formula	space group	system	functional	remark	weak-field ordinary Hall coefficient at 295 K with the magnetic field along the a axis [×10⁻¹⁰ m³/C]	ordinary low-field Hall coefficient R<sub>H</sub> for B ∥ b at 295 K (negative for electrons) [×10⁻¹⁰ m³/C]	ordinary weak-field Hall coefficient at 295 K with the field along the c axis (negative for electron-like carriers) [×10⁻¹⁰ m³/C]	low-field ordinary Hall constant at 295 K, averaged over field directions (positive if hole-like) [×10⁻¹⁰ m³/C]
orthorhombic Cu<sub>5</sub>K<sub>2</sub>Te<sub>5</sub>	Cmcm	r2SCAN-optimized geometry with lattice parameters a < b < c	PBEsol + Boltzmann transport with a constant mean free path	the same calculation in r2SCAN missed its lab check; without dispersion, so weakly bound layers or chains may lie too far apart; a component's sign depends on the scattering that is assumed; may not be converged; so anisotropic that a polycrystal's value can lie far from the mean; numerically unsure, as it hardly conducts in one direction	-304	15.9	-2.63	-96.9